Simulation summary

the reaction H2O* → OH* + H* on Ir(211) precovered with 1.6 (MeCp) per nm², 1.82 nm² cell by harmonic transition-state theory on r2SCAN+rVV10//rev-vdW-DF2 (remark: the same calculation in rev-vdW-DF2 missed its lab check on clean surfaces' barriers) -> log10 of the rate constant of the forward reaction in s⁻¹ at 200 °C 7.9, log10 of the rate constant of the forward reaction in s⁻¹ at 300 °C 8.7, log10 of the rate constant of the forward reaction in s⁻¹ at 400 °C 9.3, log10 kb (s⁻¹ per site, unit coverages) at 300 °C 0.9
the reaction Rh(CH2CHCH2)(CO)2* → Rh(CO)2* + CH2CHCH2* on Si-terminated MnP-type RhSi(011) (axes b < a < c) precovered with 7.6 CH3 per nm², 1.58 nm² cell by harmonic transition-state theory on optB88-vdW//rev-vdW-DF2 (remark: the same calculation in rev-vdW-DF2 missed its lab check on clean surfaces' barriers; the layer rearranges into a higher form than its reference, and a lower one may exist; the saddle has no imaginary mode on a rigid slab; the search may have missed a lower arrangement of the layer; may be too fast, as any rise to the separated fragments isn't counted) -> log10 of the rate constant of the forward reaction in s⁻¹ at 200 °C 11.4, log10 of the rate constant of the forward reaction in s⁻¹ at 300 °C 11.8, log10 of the rate constant of the forward reaction in s⁻¹ at 400 °C 12.1